Computed values

DFT (PBEsol) run on CaH₂GeO₄ in No. 122, P = 6 GPa finished: conduction-band effective mass = 0.44 mₑ
DFT (PBE) run on Al2SeS, sheet, on the lattice of Ga2SeS finished: conduction-band effective mass = 0.50 mₑ
DFT (r2SCAN) run on Hf₂ZrGeO₈ in No. 10, (001)-plane biaxial strain: -1% finished: conduction-band effective mass = 0.57 mₑ
DFT-LDA run on trisodium trithioarsenite (Na₃AsS₃) in No. 161 finished: conduction-band effective mass = 0.95 mₑ